First-principles data

| compound | system | method | remark | anisotropic ¹⁹³Ir hyperfine constant b (A∥ = a + 2b) [MHz] |
|---|---|---|---|---|
| tetragonal rutile tin(IV) oxide | Ir-for-Sn substitution (Ir_Sn), charge +1, spin 1, about D2h symmetry, nucleus: Ir with 6 O at 1.94 to 1.97 Å, part of the defect and with the most spin | HSE06 hybrid DFT | transition-metal guests' couplings missed their lab check; the orbital term is left out, and may be large; the isotropic part lacks core polarization; in a test radical the isotropic part was over 25% off the all-electron value | 10.8 |
| β-trisilicon tetranitride | Ir-for-Si substitution (Ir_Si), charge -1, spin 1, about Cs symmetry, nucleus: Ir with 5 N at 1.94 to 2.51 Å, part of the defect and with the most spin | PBEsol on HSE06 geometries | transition-metal guests' couplings missed their lab check; the ground state is unsure; the orbital term is left out, and may be large; the isotropic part lacks core polarization | -20.6 |